First-principles data

PtAlO4 (space group Cmmm) / r2SCAN / modulus of rigidity 113 GPa / Young's modulus of elasticity 293 GPa